Simulation summary

According to HSE06 (partly with r2SCAN force constants) + T-matrix and Boltzmann transport, Mo on In's site in zinc-blende InAs (space group F-43m) (charge +1, 2 unpaired electrons, no free-carrier scattering, 1e20 defects/cm³) (remark: the same calculation in r2SCAN missed its lab check on dopants that give free carriers; leaves out scattering by the defect's spin or reorientation) has a mean inverse phonon lifetime at 0.5 THz from the defect mass difference alone of 0.0015 ns⁻¹, a mean inverse phonon lifetime at 1 THz from the defect mass difference alone of 0.039 ns⁻¹, a mean inverse phonon lifetime at 1.5 THz from the defect mass difference alone of 0.64 ns⁻¹ and a mean inverse phonon lifetime at 2 THz from the defect mass difference alone of 2.0 ns⁻¹.

According to r2SCAN meta-GGA, α-Ga2O3 (R-3c) with Hf on 6.25% of the Ga sites (2.6×10²¹ cm⁻³) (periodic array of neutral dopants, at the undoped r2SCAN lattice, no spin-orbit coupling) (remark: not checked against measurements) has a Fermi energy measured from the bottom of the conduction band for rigid filling of the undoped host bands with as many electrons of 1.804 eV and a Fermi-level density of states N(EF) for the same number of electrons in rigid host bands of 3e+21 per eV per cm³.

According to RPBE, Ti substituting for Al at the Σ7 (321)[-111] symmetric tilt grain boundary in CsCl-type NiAl (one solute atom per 0.92 nm²) (remark: not checked against measurements) has an energy of the solute at its most stable segregation site minus that on a substitutional site in bulk NiAl of -0.28 eV.

At the r2SCAN meta-GGA level, Ti at the coincidence interface of Ir(111) with N-terminated wurtzite AlN(000-1) (one solute atom per 0.77 nm², matched at 4:3 surface cells, rotated by 30°, AlN strained by 1% and 1%) (remark: not checked against measurements; an idealized interface, with no sites tried inside the AlN; the fracture surfaces are metastable) shows a surface segregation energy E_seg^surf relative to substitution in bulk Ir, solute on the Ir fracture surface (negative if bound) of -1.91 eV.

According to HSE06 hybrid DFT, complex of one oxygen vacancy and 2 hydrogen atoms near the a-SiO2/a-InGaZnO4 interface (2.2 Å from interface 2 on the amorphous InGaZnO4 side) (remark: one site in one model; shallow levels aren't counted; the passivant doesn't stay bonded at the defect; a nearby site is lower; a lower state of another sort isn't counted; includes a wider rearrangement of the stack) has a charge state stable throughout the band gap of amorphous InGaZnO4 of 4 e.

According to PBEsol on rescaled r2SCAN geometries, a free-standing 1.08 nm thick (0001) film of Os (space group P63/mmc) (5 atomic layers, with 7.7 Cl atoms/nm² adsorbed in an ordered layer on the top face) (remark: this method missed its lab check on elements' work functions) has an average work function of the top and bottom surfaces of 5.20 eV.

According to HSE06 on r2SCAN geometries, an O atom (neighbours In at 2.08 Å (which has 5 O), In at 2.09 Å (4 O), In at 2.18 Å (6 O); 2.61 Å from the defect) at an O vacancy (charge 0; the missing O was bonded to 3 In and 1 Zn; nearest metals In at 1.7 Å, Zn at 1.9 Å, In at 2.5 Å, In at 2.6 Å and In at 3.2 Å) in amorphous indium gallium zinc oxide with an atomic ratio of In:Ga:Zn = 2:1:3 (remark: such values missed their lab check; a learned potential made the glass; includes a lasting rearrangement of the glass) has a ¹⁷O quadrupole coupling constant (C_Q) of 3.80 MHz and a η (EFG) of 0.67.

According to r2SCAN meta-GGA, O at a vacancy of Au near Au on Al's site in AuAl (space group P2_1/m, No. 11) (replacing one 2e Al atom whose nearest neighbor is Au at 2.61 Å, cell with β = 92°) (remark: may depend on the cell's size) has a distance of the O defect from the nearest ideal Au lattice position of 1.22 Å.

At the r2SCAN+rVV10 on rescaled r2SCAN geometries level, a neutral silicon monovacancy in niobium disilicide (space group P6_222, No. 180) (Δμ_Si = 0 relative to the pure element) (remark: not checked against measurements) shows a ΔEf of 2.6 eV.

At the r2SCAN meta-GGA level, an O atom (bonded to 2 Ga and 1 Zn; 3.18 Å from the defect) at an O vacancy holding one H (charge -1; as H on metal; the missing O was bonded to 1 Ga and 3 Zn; nearest metals Zn at 1.7 Å, Zn at 1.9 Å, Ga at 2.2 Å, Zn at 2.6 Å and Ga at 3.2 Å) in a-GaZnO (Ga:Zn = 1:1) (remark: such values missed their lab check; a learned potential made the glass; metals trap two of the electrons) shows a ¹⁷O quadrupole coupling constant (C_Q) of 5.23 MHz and a η (EFG) of 0.64.

According to r2SCAN+rVV10, a zero-bias junction of w-Al0.67Sc0.33N(0001) with Ti-terminated TiN(111) on both sides (8 cation planes thick, ordered alloy with zigzag chains of the rarer cation, rock-salt TiN strained to fit the film, abrupt single-domain model, with W in place of the metal of the electrode's first plane at its top interface, polarized toward the top interface, planes counted from the interface that the polarization points away from) (remark: not checked against measurements; the electrode is strained by up to 5.6%; an electrode reconstructed) has a Bader charge averaged over the cations in cation plane 7 of 2.22 e and a Bader charge averaged over the cations in cation plane 8 of 2.08 e.

According to HSE06 hybrid DFT, a substitutional tungsten atom in diamond cubic silicon (charge -1, spin 1/2, about D2d symmetry, nucleus: Si with 4 Si at 2.35 to 2.36 Å, 3.88 Å from the atom with the most spin, mean of 8 alike) (remark: the isotropic part lacks core polarization) has a smallest-magnitude principal value of the ²⁹Si hyperfine tensor of -0.04 MHz, an intermediate-magnitude principal value of the ²⁹Si hyperfine tensor of -0.09 MHz and a silicon-29 hyperfine interaction along the principal axis of strongest coupling of -2.51 MHz.

At the transition-state theory on RPBE with PBEsol's prefactor level, a single iron atom on the (10-10) face of ruthenium (remark: the same calculation in r2SCAN+rVV10 missed its lab check on barriers; the slab's magnetism may be an artefact) shows a hopping rate per path in the second easiest direction at 25 °C of 0.00027 s⁻¹, a hopping rate per path in the second easiest direction at 100 °C of 0.44 s⁻¹, a hopping rate per path in the second easiest direction at 250 °C of 2100 s⁻¹ and a hopping rate per path in the second easiest direction at 400 °C of 220000 s⁻¹.

According to RPBE//rev-vdW-DF2, HCN adsorbed on the Al/Ru-terminated RuAl(110) surface (remark: the same calculation in rev-vdW-DF2 missed its lab check) has a binding energy to the surface (negative if bound) of -1.48 eV and a ΔE_form with CH4, NH3 and H2 gases as the energy reference of 1.73 eV.

At the dielectric-dependent range-separated hybrid r2SCAN level, Al at the Sn site of monolayer SnS in its puckered, phosphorene-type phase (free-standing) (remark: such values missed their lab check) shows a transition level ε(0/+1) measured from the VBM of 1.81 eV, a donor ionization energy (0/+1) of 1.27 eV, a CTL (+1/0) w.r.t. vacuum of -3.86 eV, an acceptor ionization energy (-1/0) of 2.11 eV, a transition level ε(-1/0) measured down from the CBM of 0.97 eV and a CTL (0/-1) w.r.t. vacuum of -3.56 eV.

At the HISS level, a regular Ge-Ge bond near the interface of nitrided GeO2 on Ge(001) (1.1 Å into the Ge from interface 2, total charge 0, reaction: among the atoms of Ge-Ge + NH3, a step that breaks Ge-N, Ge-Ge and N-H and forms Ge-H, Ge-H, Ge-O and Ge-N) (remark: one path at one site in one model; an end point may not be fully relaxed; not checked against measurements) shows a final-state energy relative to the isolated neutral site and gas-phase NH3 of 1.71 eV.

According to HSE06 ΔSCF on r2SCAN+rVV10 geometries, a C atom (bonded to 2 H, C and Ga; one of 2 alike) of intact adsorbed GaEt3 on amorphous Al2O3 with 7.2 F atoms/nm² (surface coverage 0.90 nm⁻²) (remark: its lab check passed, but had no case like this; one small patch, and a learned potential made the glass; the surface is metastable, as it has a lower form; a bond of the surface opens) has a C 1s core ionization energy (relative to the vacuum level of the surface with no adsorbate, calibrated using one experimental peak) of 289.93 eV.

At the rev-vdW-DF2 level, CF4 adsorbed on Rh(100) (remark: this method missed its lab check on binding energies) shows a G_ads (harmonic), 10 Pa, 200 °C of 0.89 eV, a G_ads (harmonic), 10 Pa, 300 °C of 1.09 eV and a G_ads (harmonic), 10 Pa, 400 °C of 1.29 eV.

At the r2SCAN meta-GGA level, N-substituted Si3Ge (P-4m2, 0.694% of Si atoms replaced, dopant density 2.5×10²⁰ cm⁻³) (ordered alloy, periodic charge-neutral dopants, site bordering 4 Si, lattice of the undoped alloy from r2SCAN, site point group m, no spin-orbit coupling) (remark: not checked against measurements) shows a net magnetic moment per dopant of 1 μB, a local magnetic moment of N of 0.05 μB and a magnetic moment on the atoms neighboring N of 0.24 μB.

At the harmonic transition-state theory on RPBE//rev-vdW-DF2 level, the reaction Pt(Cp)* + O* → Pt(cyclo[CCHCHCHCH])* + OH* on Pt(111) (remark: an adsorbate's ring lies on the surface, and has nearly left its metal) shows a log10 kb (s⁻¹ per site, unit coverages) at 300 °C of 6.9.

At the r2SCAN+rVV10 level, the band of the bend of OH bonded to Si (mixed with the motion of the slab's own bonds; one mode per cell) at the reacting site before the step O-HfCl3* + H → O-HfCl2* + HCl (earlier: HfCl4 binds at O-H and loses Cl as HCl) on Q³ α-cristobalite SiO2(101) surface (4.9 SiOH nm⁻²) (cell area 1.6 nm²) (remark: less sure, as it couples to atoms that were held) shows an assigned motion's contribution to the vibrational band of 59 %.

At the rev-vdW-DF2 level, a parallel bilayer of CdI2-type ZnCl2 on PtS2 sliding from AbC AbC to AbC BcA stacking (stacking written from the bottom layer up, anion sites capitalized, lattice mismatch fully accommodated by strain) (remark: not checked against measurements) shows a lattice constant of 3.548 Å, a change in the electrostatic potential step (top vacuum minus bottom vacuum) of -68.5 mV, a switchable 2D sheet polarization (half the size of the change in dipole per area normal to the plane) of 0.303 pC/m and a maximum restoring shear stress for interlayer sliding away from AbC AbC stacking of 308 MPa.

At the RPBE on rescaled r2SCAN geometries level, a freestanding 0.97-nm-diameter nanowire oriented along the [2-1-10] direction of vanadium disilicide (space group P6_222, No. 180) (modeled as a periodic V9Si18 cell of 27 atoms) (remark: not checked against measurements; partly reconstructed from the ideal cut) shows an E − E_bulk per atom at 0 K of 0.629 eV atom⁻¹ and an effective surface energy γ_eff at 0 K (excess energy per nominal area) of 1.92 J m⁻².

According to ωB97M-V/SMD//B3LYP-D4, aqueous HF–H3PO4 etching of the Si-O bond of Si(OH)2-O in the ring cluster Si(OH)2O(SiH2O) (model of strained SiO2) (1 M pre-complexed etchant, +3 explicit H2O, associative route) (remark: this method missed its lab check) has an E_elec(RC) rel. to isolated reactants of -36.0 kJ/mol, an Eel(TS1) − Eel(separated reactants) for Si–F bond formation with H transfer of -33.9 kJ/mol, an E_elec rel. to isolated reactants (INT, adduct) of -87.0 kJ/mol, an electronic energy of the second transition state (Si–O bond breaking with hydrogen transfer) with respect to the isolated reactants of -83.9 kJ/mol and an electronic energy of the product complex relative to the isolated reactants of -161.6 kJ/mol.

According to PBEsol on r2SCAN+rVV10 geometries, ferroelectric orthorhombic (Pca2_1) Hf0.5Zr0.5O2(111) sandwiched between short-circuited Pt(111) electrodes (6 cation planes thick, ordered alloy, fcc Pt strained to fit the film, abrupt single-domain model, polarization counted from cubic fluorite, with 1/2 O removed and 1/2 N added for each outermost cation at its top interface, at the bottom electrode) (remark: the same calculation in r2SCAN+rVV10 missed its lab check; an electrode reconstructed; includes any change in the interface's bonding) has a ΔΦB for electrons (P away from electrode − P toward electrode) of 0.06 eV.

According to r2SCAN-D4//ωB97X-D3(BJ), the gas-phase dissociative electron attachment e⁻ + GaMe3(PH3) → GaMe2(PH3)⁻ (as loosely held pieces) + CH3 (remark: not checked against measurements) has a thermodynamic threshold (T = 0 K) of 2.26 eV.

At the RPBE ΔSCF on r2SCAN+rVV10 geometries level, an In atom (in C2H6In; bonded to 2 C, and to 2 O of the surface) of the adsorbed product of the step O-H* + InMe3 → O-InMe2* + CH4 on TiN(111), with a full layer of O in the places of the next N, and H on one O in three (coverage 1.08 per nm²) (remark: its lab check passed, but had no case like this; an idealized termination; its calibration, in a metal, may not carry over; the product may have lower forms) shows a BE(In 3d5/2) relative to the Fermi edge with single-line experimental calibration of 445.10 eV.

According to r2SCAN meta-GGA, an O atom (bonded to 3 Ga; 3.97 Å from the defect) at interstitial H (charge -1; as H on metal; nearest metals Ga at 1.5 Å, Zn at 2.0 Å, Ga at 3.0 Å, Ga at 3.3 Å and Ga at 3.3 Å) in amorphous Ga-Zn oxide (Ga:Zn = 5:1) (remark: such values missed their lab check; a learned potential made the glass; usually not the lowest form at this charge; includes a lasting rearrangement of the glass) has a ¹⁷O quadrupole coupling constant (C_Q) of 5.39 MHz and a η (EFG) of 0.15.

At the RPBE//rev-vdW-DF2 level, AlH(CH3)2* → AlH(CH3)* + CH3* over Al3Sc(111) terminated by Al and Sc, CH3 precoverage 8.6 nm⁻² (surface cell area 1.16 nm²) (remark: it binds differently on the clean surface) shows a transition-state energy relative to that on the clean surface, both referenced to the gas phase of 2.85 eV.

According to r2SCAN molecular dynamics, one impact of a neutral 35 eV Ar atom on rearranged form of amorphous Si3N4 with F and NH (incident along the normal, on a line that passes 1.77 Å from H 0.7 Å above the top and 1.30 Å from N at the top, slab at 0 K, at the moment of the greatest force on the projectile) (remark: one trajectory, not a mean; a learned potential made the glass) has a force F exerted on the projectile of 30.4 eV/Å, a distance from the impinging particle to its closest silicon neighbor of 1.66 Å, an instantaneous penetration depth of the projectile from the topmost host atom (negative above it) of 0.03 Å and a projectile's kinetic energy of 9.26 eV.

According to binary-encounter-Bethe (BEB) theory on Hartree-Fock orbitals with an ωB97M-V threshold, gaseous VCl3(NiPr2) (name: trichloro(diisopropylamido)vanadium) (remark: not checked against measurements; its ionization threshold is unsure) has a total electron-impact ionization cross section at 70 eV of 28.4 Å², a total electron-impact ionization cross section at 100 eV of 27.9 Å², a total electron-impact ionization cross section at 200 eV of 22.3 Å², a total electron-impact ionization cross section at 500 eV of 13.2 Å² and a total electron-impact ionization cross section at 1000 eV of 8.00 Å².

According to HSE06 hybrid DFT, C on Si's site with added F near the interface of nitrided SiO2 on the polar faces of 4H-SiC (3.2 Å deep on the 4H-SiC side of interface 1, nitrided SiO2/Si-face 4H-SiC(0001)) (remark: one site in one model; not checked against measurements) has an energy gained by moving F from an interstitial site 7.3 Å into 4H-SiC to the bound site, EF at the gap centre of 4H-SiC of 1.97 eV and a F trapping energy relative to the F interstitial 7.3 Å into 4H-SiC (positive = bound), EF = EC of 4H-SiC of 0.68 eV.